Calculated properties

AlP(100) surface [F-43m], 19.2 Å thick slab, stepped cleavage, 5.47 × 5.47 Å surface cell, P atom 0.05 Å below the topmost atom | r²SCAN (remark: may depend on the slab's thickness) | QTAIM atomic charge: -1.95 e | nearest P–Al separation: 2.186 Å
amorphous gallium zinc oxide with an atomic Ga:Zn ratio of 5:1, H atom (neighbours Ga at 1.54 Å (which has 3 O); nearest O at 2.56 and 2.71 Å) at interstitial H (charge -1; as H on metal; nearest metals Ga at 1.5 Å, Ga at 2.7 Å, Ga at 2.8 Å, Ga at 3.2 Å and Zn at 3.4 Å) | HSE06 on r2SCAN geometries (remark: such values missed their lab check, which had only other elements; a learned potential made the glass; usually not the lowest form at this charge) | electric quadrupole coupling constant C_Q of the ²H nucleus: 0.079 MHz | asymmetry ηQ of the quadrupole coupling tensor: 0.02
HCOOH adsorbed on (10-15)-oriented ruthenium after prior adsorption of 1.8 C₅H₅ groups per nm², slab area 1.69 × 10⁻¹⁴ cm² per cell | optB88-vdW//rev-vdW-DF2 (remark: the same calculation in rev-vdW-DF2 missed its lab check on clean surfaces; an adsorbed state may be short-lived; the clean surface's cell may differ in width) | coverage-induced change in adsorption energy from the clean surface (positive if weaker): 0.07 eV
unmodified silver (111), ordered monolayer of the alcohol C4H10O (R-OH → RO* + ½ H2, R = butyl), 4.63 molecules/nm², 1 per cell | r2SCAN+rVV10 on rev-vdW-DF2 geometries (remark: not checked against measurements) | reaction energy per molecule relative to the uncoated surface and gas-phase molecules (negative = favorable): -0.19 eV | work function of the unfunctionalized surface: 4.53 eV
initially bare Mo(100), after adsorbing 2.5 Br per nm², reaction HBr(g) → Br(surface) + 1/2 H2(g), 0.79 nm² cell | RPBE//r2SCAN+rVV10 (remark: r2SCAN+rVV10 missed its lab check; r2SCAN+rVV10's magnetism here may be an artefact) | average reaction energy from zero to this coverage: -2.08 eV
amorphous TiSi2O6, one Ne atom, at one cell's lowest site, centred 3.02 Å from the nearest atom of the undisturbed glass, closest contact Ne to O 3.02 Å, at rest | r2SCAN+rVV10 (remark: a learned potential made the glass) | highest harmonic normal-mode frequency of the gas species with the glass network fixed: 70 cm⁻¹ | 2nd highest harmonic vibrational wavenumber of the guest in the rigid glass: 50 cm⁻¹ | 3rd highest harmonic normal-mode frequency of the gas species with the glass network fixed: 30 cm⁻¹
4H-SiC [P63mc], lanthanum substituting for carbon, 4H, h-site C, charge +2, 1 unpaired electron, La off-site, no free-carrier scattering, 1×10²⁰ cm⁻³, direction-averaged | PBEsol (partly with r2SCAN force constants) + T-matrix and Boltzmann transport (remark: the same calculation in r2SCAN missed its lab check on dopants that give free carriers; the defect's scattering is probably a little low; leaves out scattering by the defect's spin or reorientation; from a small supercell, whose images affect the defect strongly; sensitive to a small gap between the defect's levels) | lattice contribution to the thermal conductivity at 200 K: 130 W m⁻¹ K⁻¹ | lattice contribution to the thermal conductivity at 400 K: 79.5 W m⁻¹ K⁻¹ | lattice contribution to the thermal conductivity at 600 K: 61.5 W m⁻¹ K⁻¹
Sb interstitial in amorphous SiBCN with an H content of 8%, averaged over the lowest-energy site in each cell | PBEsol on r2SCAN geometries (remark: not checked against measurements; the glass is a bond-switching model; the guest binds to a flaw of the glass in some cells; this method may prefer other sites; inside a band) | (3+/4+) level relative to the valence band maximum: -1.36 eV
α-Bi2Se3, chromium substituting for bismuth, Δμi = 0 for all elements, relative to the elemental phases | r2SCAN+rVV10 with HSE06 band edges (remark: not checked against measurements) | formation energy (EF = Eg/2): -0.44 eV | favored charge state for the Fermi level at the gap center: 0.00 e
diamond cubic Si [Fd-3m], In on Si's site next to interstitial Cr, charge +1, spin 2, about Cs symmetry, nucleus: Si with 4 Si at 2.32 to 2.42 Å and 1 Cr at 2.52 Å, 2.52 Å from the atom with the most spin, mean of 2 alike | PBEsol on HSE06 geometries (remark: the isotropic part lacks core polarization) | ²⁹Si a_iso: 4.91 MHz | anisotropic HF interaction constant b for ²⁹Si (defined by A∥ = a + 2b): 1.28 MHz
interstitial H near the interface of SiO2 on relaxed Si0.25Ge0.75(001), in the Si0.25Ge0.75, 8.6 Å from interface 1, relaxed at charge +1 with bonds to 1 Ge + 1 Si and at charge -1 with bonds to 1 Si | r²SCAN (remark: one site in one model; a metastable level in HSE06; the same calculation in HSE06 missed its lab check) | energy of the +1/0 transition level relative to the valence-band edge of Si0.25Ge0.75: 0.36 eV
Ge [Fd-3m], interstitial C at the perfect screw dislocation, Burgers vector 1/2⟨110⟩, line along ⟨110⟩, core structure: glide set, reconstructed with a double period, one defect per 16.1 Å of line | dielectric-dependent r2SCAN hybrid on r2SCAN geometries (remark: the same calculation in r2SCAN missed its lab check in Si; an electronic state is unsure) | defect–dislocation interaction energy at defect charge q = 0, with attraction counted as positive: 2.32 eV
β-Si3N4(0001) with 6.0 × 10¹⁴ NH2/cm² and 6.0 × 10¹⁴ NH/cm², etch step (*N)SiF3 + COF2(g) → *N(COF) + SiF4(g) (COF2 breaking the last Si-N back bond; once the site has reacted with 2 HF; the site also has a dative bond), simulation box with 1.50 nm² in-plane area | r2SCAN+rVV10 (remark: other bonds change too; the reference surface relaxed to a lower form) | highest occupied orbital energy ε_HOMO of the slab relative to E_vac (post-step, any volatile product removed): -4.66 eV | position of the slab's lowest empty electronic level after the step and loss of any gaseous product (vacuum level set to zero): -0.67 eV | Δμ⊥ per cell (outward positive, post-step minus pre-step surface, any gas product gone): 0.38 e Å
HCOOH* → CHOH* + O* on acac-precovered Ir(211) (1.6 acac/nm²), 1.82 nm² cell, acac: acetylacetonate | r2SCAN+rVV10//rev-vdW-DF2 (remark: the same calculation in rev-vdW-DF2 missed its lab check on clean surfaces' barriers; the layer has a lower arrangement that the search missed; counts from the reactant's rearranged layer; the top may be too high, as its layer is in a higher form than the reactant's; the search may have missed a lower arrangement of the layer) | activation energy of the reverse reaction from the separately adsorbed products: 1.51 eV
amorphous In-Zn oxide (In:Zn = 2:1), O atom (bonded to 1 In and 3 Zn; 2.56 Å from the defect) at interstitial H (charge -1; as H on metal; nearest metals Zn at 2.0 Å, In at 2.0 Å, Zn at 2.0 Å, Zn at 2.3 Å and Zn at 3.1 Å) | LAK on r2SCAN geometries (remark: such values missed their lab check; a learned potential made the glass; it may ionize in a larger cell; usually not the lowest form at this charge) | ¹⁷O QCC (C_Q): 1.58 MHz
alpha-Al2O3 [R-3c], complex formed by hafnium substituting for aluminum and carbon substituting for aluminum, charge +2, atom: C with 3 O at 1.30 Å, part of the defect | PBEsol ΔSCF on r2SCAN geometries (remark: such values missed their lab check; less sure, as charge may have moved towards the hole) | C 1s core-level binding energy shift relative to substitutional C on the Al site in charge state +1: 0.32 eV
C vacancy with added 4 H near the interface of SiO2 on the polar faces of 4H-SiC, at a depth of 3.8 Å in 4H-SiC, measured from interface 1 between its Si face (0001) and SiO2 | TASK (remark: one site in one model; the same calculation in HSE06 missed its lab check) | +2/0 trap level above the valence band edge of 4H-SiC: 0.23 eV
monoclinic (P21/c) Hf0.5Zr0.5O2 with Sr on 6.25% of the cation sites and compensating vacancies on 3.12% of the O sites, clamped to the polar phase's (001) plane at +2% biaxial strain, in its own lowest orientation, one quasi-random Hf15Zr15Sr2O62 cell | r2SCAN+rVV10 | unit-cell volume per cation site: 35.21 Å³ | average in-plane stress (positive = tensile, negative = compressive): -0.9 GPa
reaction Ru(C6H6)(chd)* → Ru(C6H6)* + chd* on Al/Ru-terminated RuAl(110), chd: 1,3-cyclohexadiene | harmonic transition-state theory on RPBE//rev-vdW-DF2 (remark: the path may rise further; only an estimate, as no saddle converged; the reactant is unbound in this method, so this means little) | log10(kf/s⁻¹) at 200 °C: -6.0 | log10(kf/s⁻¹) at 300 °C: -2.8 | log10(kf/s⁻¹) at 400 °C: -0.5
amorphous indium gallium oxide with an atomic In:Ga ratio of 1:5, O atom (bonded to 1 In and 2 Ga; 3.23 Å from the defect) at an O vacancy (charge +2; the missing O was bonded to 3 Ga; nearest metals Ga at 1.8 Å, Ga at 2.0 Å, Ga at 2.3 Å, Ga at 2.5 Å and Ga at 3.2 Å) | r²SCAN (remark: not checked against measurements; a learned potential made the glass; includes a lasting rearrangement of the glass; without the cell's charged background, about 0.2 eV higher per unit of positive charge; with the core hole its sign may differ) | initial-state ΔBE(O 1s) vs. the O mean in the defect-free film: 0.32 eV | initial-state ΔBE(O 1s) vs. the same atom without the defect: 0.33 eV
gas-phase dissociative electron attachment e⁻ + SeMe(OSiMe3) → SeMe + OSiMe3⁻ | r2SCAN-D4//ωB97X-D3(BJ) (remark: not checked against measurements) | 0 K thermochemical threshold energy: -0.15 eV
the reaction Ni(Me-amd)* → Ni* + Me-amd* on Si-terminated NiSi2(111) precovered with 5.2 CH3 per nm², 1.15 nm² cell, Me-amd: N,N'-dimethylacetamidinate | r2SCAN+rVV10//rev-vdW-DF2 (remark: the same calculation in rev-vdW-DF2 missed its lab check on clean surfaces' barriers; the barrier may be too high, as the path starts above the reactants' lowest state; the saddle has no imaginary mode on a rigid slab) | forward barrier Ea,fwd, referenced to the adsorbed reactant: 1.64 eV | activation energy of the reverse reaction from the separately adsorbed products: 1.46 eV | ETS(covered) − ETS(clean), both relative to the gas phase: 0.75 eV
Se-site-doped ZnSe (F-43m) with 6.9×10²⁰ P atoms per cm³ (3.12% of that sublattice), periodic dopants in charge state q = 0, undoped lattice parameters from r2SCAN, w/o SOC | r²SCAN (remark: not checked against measurements) | Fermi level position below the valence band maximum of the undoped host at the same hole concentration with a jellium background: 0.143 eV
Co [P63/mmc], [-12-10] step on the (10-10) surface, (20-21) vicinal slab, no reconstruction, step height 1 layer, terrace width 7.9 Å, short first interlayer spacing on the terrace, lowest-energy step-edge termination (PBEsol), minimum coordination number 8 at Co | GGA-PBEsol (remark: such dipoles came out smaller than the few measured ones) | step dipole moment per repeat unit (positive when it reduces the work function): -0.024 D
monoclinic P21/c Hf0.75Zr0.25O2 with 12.5% cation-site Y doping and 3.12% of O sites vacant for charge compensation, zero pressure, one Hf21Zr7Y4O62 SQS | r2SCAN+rVV10 | angle between the a and c axes of the monoclinic cell (β): 98.9 degrees | unit-cell volume per cation site: 35.13 Å³
amorphous GeSe2, reaction Se-Se + HBr → Se-Br + H-Se of one molecule with one Se-Se bond, at one 2.35 Å bond picked as typical, with the attacked Se bonded to 1 Se and 1 Ge, and the leaving Se to 1 Se and 1 Ge at an angle of 91° to the bond | rev-vdW-DF2 on r2SCAN+rVV10 geometries (remark: the same calculation in r2SCAN+rVV10 missed its lab check on reaction energies; a learned potential made the glass; includes a lasting rearrangement of the glass) | ΔrE relative to the infinitely separated molecule and glass, negative if exoergic: 0.00 eV
6.25 cat.% La-doped monoclinic (P21/c) HfO2 with charge-compensating vacancies on 1.56% of the oxygen sites and the dopants filling consecutive cation planes perpendicular to the c axis of the polar phase, no external stress, supercell composition Hf30La2O63 | r²SCAN (remark: not checked against measurements) | mean electronic dielectric constant: 4.53
BN [P63/mmc], layered hexagonal, shear on the (10-10) plane toward [-12-10], all other stress components held at zero | r2SCAN+rVV10 | normal strain εn across the shear plane at γ = 1.4%: 0.0 %
substrate-free ZrO2 film 6 cation layers thick, cut parallel to the (-111) plane of the monoclinic P21/c crystal, adsorbate 2 H2O on each face, 2 Y on Zr site(s) and 1 O vacancy per 44 Å² surface cell, dopants centred in the film | LDA on r2SCAN+rVV10 geometries (remark: not checked against measurements; sensitive to the arrangement of H) | magnitude of the dopant-induced change in the vacuum potential step across the slab: 0.39 eV
aqueous cleavage of the Si-O bond of Si(OH)3-OC(O)CH3 (a cluster model of deposited SiO2) by water, +3 explicit H2O, pure H2O, associative | r2SCAN-D4/SMD//B3LYP-D4 (remark: this method missed its lab check) | ΔG(separated reactants → reactant complex) at 25 °C: 1.8 kJ mol⁻¹ | G(TS1) − G(separated reactants) for Si–O formation at 25 °C: 33.1 kJ mol⁻¹ | Gibbs free energy of the intermediate (adduct) relative to the separated reactants at 25 °C: 20.6 kJ mol⁻¹ | Gibbs free energy of the product complex relative to the separated reactants at 25 °C: -16.7 kJ mol⁻¹
antipolar orthorhombic (Pbca) HfO2 co-doped with 6.25 cat.% Y and 6.25 cat.% Nb, epitaxial constraint: polar phase (001), biaxial strain 0%, orientation of lowest energy for this phase, 1 SQS, Hf28Y2Nb2O64 | LDA (remark: not checked against measurements) | shortest edge length of the pseudo-cubic unit cell: 4.966 Å | second-longest pseudocubic lattice parameter: 4.989 Å | largest of the three pseudocubic cell lengths: 5.189 Å
amorphous indium zinc oxide with an atomic In:Zn ratio of 1:5, Zn atom (with a share of the trapped electrons; neighbours O at 1.98, 2.08 and 2.16 Å; nearest metal Zn at 2.58 Å; 1.58 Å from the defect) at an O vacancy with one H 2.2 Å away (charge -1; as H on metal; the missing O was bonded to 4 Zn; the metals nearest to the vacant site are Zn at 1.6 Å, Zn at 1.6 Å, Zn at 1.9 Å, Zn at 2.3 Å and Zn at 3.4 Å) | LAK on r2SCAN geometries (remark: such values missed their lab check; a learned potential made the glass; it may ionize in a larger cell; metals trap two of the electrons, and in HSE06 such forms are almost never as stable as charge +1) | C_Q(⁶⁷Zn): -18.5 MHz | asymmetry ηQ of the quadrupole coupling tensor: 0.45